Computed values

| Crystal | Symmetry | Case | Method | Remark | Result |
|---|---|---|---|---|---|
| Fr2PtF6 | #164 | - | r2SCAN shifted to the HSE06 gap | - | long-wavelength limit of the optical refractive index n∞ 1.63; high-frequency dielectric constant 2.65; index of refraction at 589 nm 1.64; static electronic birefringence 0.018; birefringence at 589 nm 0.018; Abbe number 58 |
| Na2CeInTe4 | P2/m | - | r2SCAN+rVV10 | - | V/N 31.7 Å³ per atom |
| LuTa6Cl18 | #148 | - | r2SCAN+rVV10 | - | mean Bader charge on lutetium atoms 2.15 e; mean Bader charge on tantalum atoms 1.51 e; mean Bader charge on chlorine atoms -0.62 e |
| Zr6Sb2N | #12 | - | DFT-r2SCAN | - | elastic constant C44 58.0 GPa; elastic constant C55 65.4 GPa; elastic constant C66 80.4 GPa; elastic constant C15 6.6 GPa; elastic constant C25 1.4 GPa; elastic constant C35 -2.8 GPa |
| Zr2Pt3CuSi4 | #115 | - | DFT-r2SCAN | - | ΔEf -0.89 eV atom⁻¹ |
| LaRh3Al2 | #191 | - | DFT-r2SCAN | - | shortest Rh–Al bond length 2.48 Å; shortest La–Al bond length 3.29 Å |
| cubic CsFeO2 | - | - | r2SCAN+U shifted to the HSE06 gap | - | direct absorption onset at α = 10 μm⁻¹ 5.07 eV; direct-transition absorption coefficient α(589 nm) 0.00 per μm; maximum theoretical PV efficiency for a 0.5-micrometer-thick absorber (direct absorption only) 0.0 % |
| TiPdAg2 | #99 | - | DFT-r2SCAN | - | Ti 3d orbital occupancy per atom 2.8; EF-referenced center of mass of the occupied Ti 3d partial DOS -1.73 eV; Pd 4d orbital occupancy per atom 9.3; EF-referenced center of mass of the occupied Pd 4d partial DOS -3.30 eV; Ag 4d orbital occupancy per atom 9.8; EF-referenced center of mass of the occupied Ag 4d partial DOS -4.84 eV |
| La2Mg3Sn2 | #12 | Sn-119 Mossbauer data | DFT-r2SCAN | - | δIS (Sn, rel. to CaSnO3 or SnO2) 1.87 mm/s; Mössbauer quadrupole splitting of tin -0.80 mm/s; Vzz at the Sn nucleus 8.55 ×10²¹ V/m²; EFG asymmetry (Sn) 0.92 |
| C8H14N6S2Zn | #2 | - | DFT-HSE06 | - | calculated energy gap 2.50 eV |
| PbCuO2Cl | #63 | - | r2SCAN+U | - | Pb 6s orbital occupancy per atom 1.9; normalized first moment of the occupied Pb 6s projected density of states about the VBM -5.69 eV; Pb 6p orbital occupancy per atom 0.9; normalized first moment of the occupied Pb 6p projected density of states about the VBM -3.01 eV; Cu 3d orbital occupancy per atom 9.0; normalized first moment of the occupied Cu 3d projected density of states about the VBM -4.37 eV |
| HfNbB4 | #191 | - | DFT-r2SCAN | - | Bader volume averaged over Hf sites 11.3 Å³; Bader volume averaged over Nb sites 11.6 Å³; Bader volume averaged over B sites 8.6 Å³ |
| HfPt4Cu3 | #139 | - | DFT-r2SCAN | - | Fermi-level DOS including spin-orbit effects 0.38 per eV per atom; cohesive energy with SOC 5.35 eV atom⁻¹ |
| La5CuGa4 | #123 | - | DFT-r2SCAN | - | elastic constant C11 74.0 GPa; elastic constant C12 33.0 GPa; elastic constant C13 55.3 GPa; elastic constant C33 62.1 GPa; elastic constant C44 31.6 GPa; elastic constant C66 41.2 GPa |
| Ni2PtGe | #123 | - | DFT-r2SCAN | - | Fermi-level density of states 0.36 per eV per atom |
| BaPd2H4 | I41/a | - | DFT-r2SCAN | - | Vzz at the Ba nucleus 4.10 ×10²¹ V/m²; EFG asymmetry (Ba) 0.00; magnitude of e²qQ/h at the Ba site 23.4 MHz; highest Ba NQR frequency 11.7 MHz; Vzz at the Pd nucleus 7.75 ×10²¹ V/m²; EFG asymmetry (Pd) 0.15 |
| CeFeSi-type GdTiGe | - | - | DFT-r2SCAN | metallic, and in good metals electrons carry most of the heat | ratio of bulk modulus to shear modulus 1.49; longitudinal wave speed cL 4.79 km/s; transverse speed of sound 2.85 km/s; average elastic wave velocity vm 3.15 km/s; Debye temperature θD 338 K; minimum lattice thermal conductivity 0.76 W m-1 K-1 |
| PaRuZn2 | #11 | - | DFT-r2SCAN | - | mean Bader charge on protactinium atoms 1.40 e; mean Bader charge on ruthenium atoms -0.96 e; mean Bader charge on zinc atoms -0.22 e |
| Na2LaPaS4 | #10 | - | DFT-r2SCAN | - | Fermi-level DOS including spin-orbit effects 0.33 per eV per atom |
| Sr4BiTe2Br | #139 | - | r2SCAN+rVV10 | - | calculated energy gap 1.26 eV |
| NaHgCdF6 | #7 | - | r2SCAN shifted to the HSE06 gap | - | long-wavelength limit of the optical refractive index n∞ 1.89; high-frequency dielectric constant 3.56; index of refraction at 589 nm 2.34; static electronic birefringence 0.158; birefringence at 589 nm 0.478; direct absorption onset at α = 1 μm⁻¹ 1.88 eV |
| Ta4AlGe | #124 | - | DFT-r2SCAN | - | unscreened intraband plasma energy 3.50 eV; lowest principal unscreened plasma frequency 2.53 eV; lowest plasmon energy 20.34 eV; solar absorptance αs (opaque) 45 %; VLT (10 nm film) 19 %; hyperbolic bandwidth 0.00 eV |
| Ti2Pt2In | #136 | - | DFT-r2SCAN | - | imaginary dielectric function ε2 (interband only) at 0.5 eV 50; imaginary dielectric function ε2 (interband only) at 0.75 eV 54; imaginary dielectric function ε2 (interband only) at 1 eV 42; imaginary dielectric function ε2 (interband only) at 1.25 eV 39; imaginary dielectric function ε2 (interband only) at 1.5 eV 36; imaginary dielectric function ε2 (interband only) at 2 eV 26 |
| Sc5MgP6 | #12 | - | DFT-r2SCAN | - | real part ε1 of the complex permittivity for 633 nm light 5.5; ε2 at 633 nm 11 |